Simulation summary

We ran r2SCAN+rVV10 on P42/nmc tetragonal ZrO₂ containing 3.12% barium and 6.25% tantalum on the metal sites (fully relaxed, single Zr₂₉Ta₂BaO₆₄ SQS) and found that its Born effective charge Z* of Ta (average) is 6.17 e, its Born effective charge Z* of Zr (average) is 5.45 e, its Born effective charge Z* of Ba (average) is 2.85 e and its Born effective charge Z* of O (average) is -2.71 e.